Formula; Space group; Case; Theory; Remark; Result
Sc2MoN4; Fd-3m; -; r²SCAN; -; "density ρ 4.73 g/cm³; decomposition energy ΔEd (compound minus competing phases) 120 meV atom⁻¹; crystal binding energy relative to isolated atoms 6.01 eV atom⁻¹"
CuSi2BAs4; I-4; -; r²SCAN; -; bulk modulus B0 95 GPa
CdAs2; I4122; temperature: 300; Boltzmann equation in PET-MAD, on a structure that the potential relaxed and DFT didn't; -; "mean LTC at 300 K (phonon Boltzmann equation, machine-learned force field) 3.21 W/(m K); largest principal value of the lattice thermal conductivity tensor at 300 K (machine learning interatomic potential, phonon BTE) 4.51 W/(m K); smallest principal value of the MLIP-based BTE lattice thermal conductivity tensor at 300 K 2.57 W/(m K); max/min LTC anisotropy at 300 K (MLIP-BTE) 1.76; MLIP-BTE average κ_lat at 300 K with no isotope scattering 3.24 W/(m K); MLIP-predicted mean relative line width of the phonon modes at 300 K from the Peierls-Boltzmann equation 1.90 %"
Be2B2O5; C2; -; r²SCAN; -; "density ρ 3.21 g/cm³; crystal binding energy relative to isolated atoms 6.45 eV atom⁻¹"
RuSi2Se2; P21/c; -; r2SCAN+rVV10; -; V/N 17.9 Å³ per atom
MoB2S4; P-3m1; -; r2SCAN+rVV10; -; bulk modulus B0 57 GPa
Sc2WOs3; P6_3/mmc; (0001) facet; LDA; -; E_surf 2.80 J m-2
K4CdGa12Sb6P4; I-43m; temperature: 300, bands: hse06, doping: 19; r2SCAN's bands fitted to HSE06's (with spin-orbit coupling); -; band gap Eg used in the calculation (HSE06 including spin–orbit interaction, overlap counted as negative) 1.06 eV
Tl2Zn3Te4; C2/c; -; r²SCAN; -; "shear elastic modulus 19 GPa; E-modulus 47 GPa"
LaSiO2N; P4/mmm; temperature: 300, grain: 20; HSE; -; "largest principal value of the lattice thermal conductivity tensor at 300 K (HSE06, phonon BTE) 12.18 W/(m K); average lattice thermal conductivity without isotope scattering at 300 K from the Boltzmann transport equation using HSE06 11.03 W/(m K); τ_4ph⁻¹/τ_tot⁻¹ for heat-carrying phonons at T = 300 K (HSE06, Boltzmann equation) 7.0 %; phonon mean free path at 50% cumulative lattice thermal conductivity at 300 K (BTE, HSE06) 12.4 nm; a-axis lattice thermal conductivity at 300 K (BTE, HSE06) 10.42 W/(m K); HSE06-BTE κl ∥ b at 300 K 10.42 W/(m K)"
CuZnO2; P-4m2; temperature: 300; HSE; without scattering by spins; "largest principal value of the lattice thermal conductivity tensor at 300 K (HSE06, phonon BTE) 20.91 W/(m K); average lattice thermal conductivity without isotope scattering at 300 K from the Boltzmann transport equation using HSE06 19.67 W/(m K); a-axis lattice thermal conductivity at 300 K (BTE, HSE06) 20.91 W/(m K); HSE06-BTE κl ∥ b at 300 K 20.91 W/(m K); c-axis lattice thermal conductivity at 300 K from the Boltzmann transport equation with HSE06 15.63 W/(m K)"
CdSc2O4; Pnma; -; HSE06, on the structure from r2SCAN, of the electrons alone, at long wavelengths; -; "n (HSE06) 2.090; HSE06-calculated refractive-index anisotropy Δn 0.057"
CdAlGe3Si3AsS; Cm; (100) facet; r²SCAN; -; E_surf 0.57 J m-2
Zn7BeTe8; F-43m; -; DD-r2SCANH with spin-orbit coupling; -; theoretical band gap Eg 2.54 eV
Pd2S; Pn-3m; -; r²SCAN; -; magnetization M 0.00 μB/atom
BaInO3; Pm-3m; -; r²SCAN; -; "highest magnetic moment on any atom 0.33 μ_B; spontaneous magnetization 0.15 T; Fermi-level spin polarization magnitude 100 %; energy gain of the FM state over the most stable alternative spin configuration 20 meV per magnetic atom"